Computed values

Compound & Space group & Case & Method & Remark & Migration energy barrier E_mig (for transport at least along [0 1 0]) [eV] \\
\hline
C & Fd-3m & Ar migration by the interstitial mechanism, diamond-cubic, charge 0 & DFT (r2SCAN) & only the highest hops were relaxed with spin polarisation; At the saddle of hop 1 the triplet is lower still, by 0.04 eV, so the defect may change its spin there & 2.44 \\
θ-aluminum oxide & - & V_O-mediated N_O diffusion, 1- charge state & DFT (r2SCAN) & only the highest hops were relaxed with spin polarisation & 4.52 \\